First-principles data

Compound, Symmetry, Method, Calculated energy gap [eV]
intermetallic Pt4NiCuGa2, "P4/mmm, no. 123", r²SCAN, 0.00
intermetallic HfVAg, "P4/nmm, no. 129", HSE, 0.00